DFT results

Q: What does GGA-PBEsol give for ordered Sc0.5In0.25Al0.25N [P3m1]?
A: The bulk modulus is 153 GPa.

Q: What does GGA-PBEsol give for ordered Cd2Sn0.5Ge0.5O4 [C2/m] (+1.5% isotropic strain within the (010) plane)?
A: The theoretical band-gap energy is 0.2 eV.

Task: estimate the HSE06 hybrid DFT result for HgMg3Se3Te [P3m1] (+2.4% biaxial strain in the (11-20) plane).
Answer: theoretical minimum vertical band gap 1.022 eV, strain-induced change in total energy 6.930 meV/atom and average in-plane stress (tensile positive) 1.639 GPa

Task: estimate the r2SCAN meta-GGA result for titanium palladium arsenide (Ti6PdAs2) [P-62m].
Answer: ρ_calc 6.185 g/cm³, average nearest-neighbor distance 2.607 Å, unit cell dimension a 7.038 Å, cell parameter along the c axis 3.401 Å and mean bond length between the Pd site and its 6 nearest neighbours 2.514 Å

Task: estimate the GFN1-xTB (tight binding) result for ordered Sn0.3Si0.7 [I-4m2] (remark: without LO-TO splitting).
Answer: maximum zone-center phonon frequency (no LO-TO splitting) 435 cm⁻¹

Task: estimate the DFT-LDA result for HfNbRuZn [I4/mmm].
Answer: density of states N(E) averaged over approximately E_F ± 0.2 eV 0.718 states/eV per atom

Q: What does r2SCAN meta-GGA give for potassium yttrium sulfide (KYS2) [R-3m] ((11-20)-plane biaxial strain: +2%, cell clamped out of plane) (remark: without LO-TO splitting)?
A: The maximum zone-center phonon frequency (no LO-TO splitting) is 265 cm⁻¹.

Q: What does HSE06 hybrid DFT give for LaPbSbO6 [P312] (+1% isotropic strain within the (11-20) plane)?
A: The theoretical band-gap energy is 3.7 eV.

Task: estimate the HSE06 hybrid DFT result for CaFe2Si2 [I4/mmm] (+2% uniaxial strain along [100]).
Answer: density of states N(E) averaged over approximately E_F ± 0.2 eV 0.398 states/eV per atom, spin polarization around the Fermi energy -21.94 % and largest local magnetic moment (spin contribution) 3.057 μ_B

Task: estimate the MVS result for SrGaB2O6 [R-3] (+1% isotropic strain within the (0001) plane).
Answer: density of states N(E) averaged over approximately E_F ± 0.2 eV 0.756 states/eV per atom

Q: What does DFT-LDA give for Sr2TeBr2 [R-3m] (+0.75% uniaxial strain along [0001]) (remark: without LO-TO splitting)?
A: The maximum zone-center phonon frequency (no LO-TO splitting) is 163 cm⁻¹.

Q: What does r2SCAN+rVV10 give for Fe5Ga [Cmmm] (-1.6% biaxial strain in the (001) plane)?
A: The density of states N(E) averaged over approximately E_F ± 0.2 eV is 0.529 states/eV per atom, the spin polarization around the Fermi energy is -34.53 % and the largest local magnetic moment (spin contribution) is 2.801 μ_B.